ZrCd2Sb (I-4m2) was studied in DFT (PBEsol), where its formation enthalpy equals -0.22 eV atom⁻¹. Within hybrid DFT (HSE06), SnCd3SSe3 (I4mm) (remark: doubtful: it includes the strain energy of another functional's geometry) is found to have a formation enthalpy of -0.53 eV atom⁻¹. Within DFT (r2SCAN), VCr2 (P21/m) is found to have a formation enthalpy of 0.13 eV atom⁻¹. Within DFT (LDA), Ba2CdH6 (I4/mmm) is found to have a formation enthalpy of -0.49 eV atom⁻¹. Within DFT (r2SCAN), CaMg2Ag4 (I4/mmm) is found to have a formation enthalpy of -0.23 eV atom⁻¹. Within mBEEF, FeSnPb (Ima2) (remark: doubtful: it includes the strain energy of another functional's geometry) is found to have a formation enthalpy of 0.16 eV atom⁻¹. Nb2Re2Se5Te3 (P3m1) was studied in PET-OMat-S (machine-learned potential) (remark: doubtful: it includes the strain energy of another functional's geometry), where its formation enthalpy equals -0.34 eV atom⁻¹. Within DFT (PBEsol), Sc3RhCu2Ge3 (Amm2) is found to have a formation enthalpy of -0.80 eV atom⁻¹. Within hybrid DFT (HSE06), IrCo2CuGa4 (R-3m) (remark: doubtful: a missing or small moment may come from starting with too little spin, or none) is found to have a formation enthalpy of -0.13 eV atom⁻¹. LaRu12B6 (R-3m) was studied in DFT (r2SCAN), where its formation enthalpy equals -0.27 eV atom⁻¹. Within DFT (PBEsol), Sr4SbAsBr2 (I-4m2) is found to have a formation enthalpy of -1.59 eV atom⁻¹. Within r²SCAN-L, Mg2Cd2ZnSe5 (Imm2) is found to have a formation enthalpy of -0.99 eV atom⁻¹. V3Ir2 (P4/mmm) was studied in LAK (remark: doubtful: it includes the strain energy of another functional's geometry), where its formation enthalpy equals -0.49 eV atom⁻¹. Within DFT (PBEsol), La2GaTe (R-3m) is found to have a formation enthalpy of -0.99 eV atom⁻¹. Within DFT (r2SCAN), Ir7Ge2Si2 (P3m1) is found to have a formation enthalpy of -0.15 eV atom⁻¹. Within optB88-vdW, Sr2TiPtO6 (P4/mbm) (remark: doubtful: it includes the strain energy of another functional's geometry) is found to have a formation enthalpy of -2.72 eV atom⁻¹.